First-principles data

* Si0.5Ge0.5(100)-(2×1):H (one H per dimer atom), etch step (*Si)2SiF2 + HF(g) + H2O(g) → (*Si)SiF3 + *SiH + H2O(g) (HF breaking the Si-Si back bond, with H2O as the proton's relay; once the site has reacted with 1 HF), at the Si that starts bonded to F at 1.60, F at 1.61, Si at 2.34 and Si at 2.35 Å, whose 2.35 Å bond breaks, 1.22 nm² cell: transition-state theory on rev-vdW-DF2//r2SCAN+rVV10 (remark: r2SCAN+rVV10 missed its lab check on barriers; one random arrangement of the alloy) log10 of the forward rate constant (s⁻¹) at 25 °C, starting from the adsorbed reactant -8.7, log10 of the forward rate constant (s⁻¹) at 250 °C, starting from the adsorbed reactant -0.3, log10 of the forward rate constant (s⁻¹) at 600 °C, starting from the adsorbed reactant 4.1
* gaseous CpH, name: cyclopentadiene: ωB97M-V//ωB97X-D3(BJ) proportion of C 2p character in the vertically ionised molecular orbital 99 %, root-mean-square (RMS) radius of the orbital from which the electron is removed in vertical ionization 1.6 Å